## Al on Si's site with added H near the interface of nitrided SiO2 on the polar faces of 4H-SiC, 5.8 Å into the 4H-SiC from interface 1, the Si face, (0001), of 4H-SiC against nitrided SiO2
DFT-r2SCAN results
remark: one site in one model; the same calculation in HSE06 missed its lab check
thermodynamic transition level ε(0/-2) relative to the 4H-SiC valence band maximum: 2.23 eV